Calculated properties

[r2SCAN+D3(BJ)] NbSn2PtS8 [P2/m, monoclinic]: lattice constant a = 5.752 Å, lattice constant b = 7.160 Å, lattice constant c = 6.316 Å, density = 4.992 g/cm³, mean distance to the nearest neighbour = 2.453 Å, β of the conventional cell = 90.24 °